Simulation summary

Formula	Symmetry	System	Theory	Remark	Result	experiment
cubic MgO (magnesium oxide)	Fm-3m	vacancy–hydrogen defect pair (V_Mg–H_i), charge-state-specific ground-state geometry	DFT-HSE06	not checked against measurements	acceptor ionization energy (0/-) 0.73 eV; ∂(ε(0/-1) − E_VBM)/∂P 4 meV/GPa; pressure dependence of the (0/-1) level depth below E_C, d(E_C − E_T)/dP 61 meV/GPa	-
a vacancy of Pt in free-standing monolayer 1T-PtS2	-	-	rev-vdW-DF2	such values missed their lab check	(2+/+) CTL above the VBM -0.92 eV; (2+/+) CTL below the CBM 2.69 eV; (+2/+1) charge transition level relative to the vacuum level -7.49 eV; (+/0) CTL above the VBM 0.25 eV; donor ionization energy (+/0) 1.51 eV; (+1/0) charge transition level relative to the vacuum level -6.31 eV	-
an extra Sn atom in amorphous SiO2	-	mean over cells' lowest sites	HSE06 on r2SCAN geometries	not checked against measurements; a learned potential made the glass	(2+/+) CTL above the VBM 3.29 eV; (+/0) CTL above the VBM 4.41 eV	-
interstitial O in amorphous InGaZnO4 (cooled at 270 K/ps)	-	at a site where it rests at charge 0 as a peroxide ion, with O bonded to Ga at 1.98 Å, Ga at 2.12 Å, and O bonded to In at 2.09 Å, In at 2.22 Å	DFT-HSE06	a learned potential made the glass; not checked against measurements, and a related check on crystals missed; one site in one model	(0/2-) CTL above the VBM 1.07 eV	-
an extra Ru atom in amorphous Ga2O3	-	mean over cells' lowest sites	DD-PBE0 on r2SCAN geometries	not checked against measurements; a learned potential made the glass	(4+/3+) CTL above the VBM 1.77 eV	-
H-adatom-decorated Ti_W in isolated 1L 2H-WSe2	-	-	rev-vdW-DF2	depends on the cell's size; the same atoms are lower as another defect; such values missed their lab check	(+/0) CTL above the VBM -0.22 eV; donor ionization energy (+/0) 1.81 eV; (+1/0) charge transition level relative to the vacuum level -5.53 eV	-
YAG (Y3Al5O12)	Ia-3d	In on Y's site	DD-RSH-CAM	a charge may not be stable; the host's gap may be too wide	(+/0) CTL above the VBM 1.76 eV; donor ionization energy (+/0) 6.33 eV	-
diamond cubic Si	Fd-3m	In on Si's site, in its lowest form at each charge	DD-r2SCAN	-	acceptor ionization energy (0/-) 0.14 eV; ∂(ε(0/-1) − E_VBM)/∂P -2 meV/GPa; pressure dependence of the (0/-1) level depth below E_C, d(E_C − E_T)/dP -15 meV/GPa	Si (Fd-3m): defect level above the valence band 0.16 eV (for In, deep acceptor)